Compound & Space group & System & Functional & Remark & Result \\
\hline
clean p(2×2)-reconstructed Si0.5Ge0.5(100) surface with asymmetric dimers & - & C atom (bonded to O, and to Si of the surface) of intact adsorbed CO, surface concentration Γ = 0.82 nm⁻² & r2SCAN on r2SCAN+rVV10 geometries & one random arrangement of the alloy; less sure, as electrons probably drifted into a level that the hole pulls down & q_Bader(C) with the core hole (hole charge included) 0.03 e; Bader electrons gained by the adsorbate upon core-hole creation (overestimates the charge transfer) 0.97 \\
4H-SiC & P63mc & C on Si's site next to Mg on Si's site, 4H polytype, charge -2, on the Si site with 4 C at 1.88 to 1.89 Å & DFT (r2SCAN) & - & net atomic charge from Bader analysis for one C atom 1.1 Å from the center of the defect -1.97 e; net atomic charge from Bader analysis for one C atom 1.5 Å from the center of the defect 0.09 e; mean QTAIM charge q(C) of 2 atoms 2.3 Å from the centre of the defect -2.04 e; mean QTAIM charge q(Si) of 3 atoms 2.6 Å from the centre of the defect 2.71 e; mean QTAIM charge q(C) of 2 atoms 2.6 Å from the centre of the defect -2.75 e; net atomic charge from Bader analysis for one C atom 3.1 Å from the center of the defect -2.03 e \\